| crystal | space group | system | functional | remark | result |
|---|---|---|---|---|---|
| NpO₈Se₂Sr | P1̄ | - | r²SCAN+U | - | energy above hull 16 meV/atom; density 5.14 g/cm³ |
| CsZnPuSe3 | Cmcm | - | r²SCAN+rVV10 | - | volume 31 Å³/atom |
| In₄P₆S₁₈ | P2₁/c | - | r²SCAN+rVV10 | - | mean Bader charge (In) 1.41 e; mean Bader charge (P) 1.33 e; mean Bader charge (S) -0.76 e |
| zirconium platinum silicide Zr₃Pt₄Si₄ | Immm | - | DFT (r2SCAN) | - | colour CIELAB (L*) 74; colour CIELAB (a*) 1; colour CIELAB (b*) -1; colour CIELAB (C*) 1 |
| C15H14N3O2Pd | P-1 | - | r²SCAN+rVV10 | - | distance to the next valence band 0.42 eV |
| cesium potassium neptunium oxide CsK₂NpO₅ | Immm | - | DFT (r2SCAN) | - | field gradient Vzz (Cs) 16.2 ×10²¹ V/m²; field gradient's asymmetry (Cs) 0.42; quadrupole coupling size (Cs) 1.34 MHz; highest NQR line (Cs) 0.283 MHz; field gradient Vzz (K) -1.94 ×10²¹ V/m²; field gradient's asymmetry (K) 0.69 |
| Ac₂N₂Se | C2/c | - | DFT (r2SCAN) | - | volume 22 Å³/atom |
| W-Cr compound WCr₈ | I4/mmm | - | DFT (r2SCAN) | - | mean Bader basin volume (W) 18.0 Å³; mean Bader basin volume (Cr) 12.6 Å³ |
| lanthanum nickel gold germanide La₂Ni₃AuGe₄ | P4̄m2 | - | DFT (r2SCAN) | - | permittivity at 633 nm (ε1) 2.3; permittivity at 633 nm (ε2) 14 |
| Sc-Ru-Zn compound Sc₃RuZn₈ | P3m1 | - | DFT (r2SCAN) | - | mean Bader charge (Sc) 1.49 e; mean Bader charge (Ru) -0.83 e; mean Bader charge (Zn) -0.46 e |
| magnesium chromium tin chloride MgCrSnCl₆ | Cc | - | r²SCAN+U+rVV10 | - | nearest neighbours (Cr–Cl) 2.40 Å; nearest neighbours (Mg–Cl) 2.47 Å; nearest neighbours (Sn–Cl) 2.68 Å |
| BaRhIrSb2 | I-4m2 | - | r²SCAN+rVV10 | - | absorption of a small sphere in water (400 to 700 nm) 19 μm²/μm³; absorption of a small sphere in water (700 to 1350 nm) 7.8 μm²/μm³ |
| NbO₅Sb | C2/c | Mössbauer signal from 121Sb nuclei | DFT (r2SCAN) | - | isomer shift against InSb (Sb) 9.00 mm/s; quadrupole coupling (Sb) -3.95 mm/s; field gradient Vzz (Sb) 9.01 ×10²¹ V/m²; field gradient's asymmetry (Sb) 0.72 |
| cesium neodymium niobium oxide CsNdNb₂O₇ | P4/mmm | - | r²SCAN shifted to the HSE06 gap | 4f levels left out | onset of direct absorption at 1 per μm 4.31 eV; theoretical onset above band gap 1.39 eV; onset of direct absorption at 10 per μm 5.06 eV; direct absorption at 589 nm 0.00 per μm; efficiency of an ideal solar cell 0.5 μm thick by direct absorption 0.1 % |
| silver bismuthate (AgBiO₃) | R3̄ | - | DFT (r2SCAN) | - | states at the Fermi level 0.15 per eV per atom |
| Ti2GeSi3 | Pmmn | - | DFT (r2SCAN) | - | colour CIELAB (L*) 77; colour CIELAB (a*) 1; colour CIELAB (b*) 1; colour CIELAB (C*) 1 |
| rubidium cerium oxide Rb₅CeO₄ | Cmmm | - | r²SCAN+rVV10 | - | states at the Fermi level 0.092 per eV per atom |
| strontium cobalt molybdenum oxide Sr₂CoMoO₆ | Fm3̄m | - | r²SCAN+U | - | distance to the next valence band of its spin 0.00 eV |
| Ti-Pd-In compound TiPd₃In₂ | P4/mmm | - | DFT (r2SCAN) | metallic, and in good metals electrons carry most of the heat | bulk over shear modulus 3.16; longitudinal sound speed 4.54 km/s; transverse sound speed 2.14 km/s; mean sound speed 2.41 km/s; Debye temperature 280 K; minimum lattice thermal conductivity 0.75 W/(m K) |
| Pd6InGe | P4/mmm | - | DFT (r2SCAN) | - | electrons per atom (filled shells, Pd 4d) 9.3; band centre from the Fermi level (filled shells, Pd 4d) -2.63 eV; electrons per atom (filled shells, In 5s) 1.1; band centre from the Fermi level (filled shells, In 5s) -5.95 eV; electrons per atom (filled shells, In 5p) 1.9; band centre from the Fermi level (filled shells, In 5p) -3.63 eV |
| Ca-Mg-Pt-Ga compound Ca₂MgPt₂Ga₃ | Cm | - | DFT (r2SCAN) | - | interband ε2 (3 eV) 11; interband ε2 (5 eV) 4.4 |
| Br₂CSc₂ | P3̄m1 | - | r²SCAN+rVV10 | - | mean electron effective mass 0.62 m_e |
| tin telluride Sn₅Te₆ | C2/m | - | r²SCAN+rVV10 | - | mean Bader charge (Sn) 0.71 e; mean Bader charge (Te) -0.59 e |
| La-Co-Pd compound La₈CoPd₂ | C2/m | - | DFT (r2SCAN) | - | theoretical band gap 0.0 eV |